First-principles data

r²SCAN+rVV10 shifted to the HSE06 gap run on K₃Se₂S [P6̄2m] finished: calculated onset energy in excess of the band gap E_g = 2.52 eV, photon energy at which the direct absorption coefficient reaches 10 μm⁻¹ = 4.43 eV, α at 589 nm (direct transitions only) = 0.00 per μm, ideal PCE at 0.5 μm absorber thickness (direct transitions only) = 4.4 %
r²SCAN+U+rVV10 shifted to the HSE06 gap run on NaFe2I2Br6 [P-1] finished: calculated onset energy in excess of the band gap E_g = 0.36 eV, photon energy at which the direct absorption coefficient reaches 10 μm⁻¹ = 2.31 eV, α at 589 nm (direct transitions only) = 3.4 per μm, ideal PCE at 0.5 μm absorber thickness (direct transitions only) = 20.9 %
r²SCAN+rVV10 shifted to the HSE06 gap run on AgPuCl₆ [R3̄] finished: calculated onset energy in excess of the band gap E_g = 0.14 eV, photon energy at which the direct absorption coefficient reaches 10 μm⁻¹ = 1.23 eV, α at 589 nm (direct transitions only) = 7.9 per μm, ideal PCE at 0.5 μm absorber thickness (direct transitions only) = 27.8 %
r²SCAN+rVV10 shifted to the HSE06 gap run on CmBr₂ [P6₃/mmc] finished: calculated onset energy in excess of the band gap E_g = 0.88 eV, photon energy at which the direct absorption coefficient reaches 10 μm⁻¹ = 2.82 eV, α at 589 nm (direct transitions only) = 0.19 per μm, ideal PCE at 0.5 μm absorber thickness (direct transitions only) = 12.2 %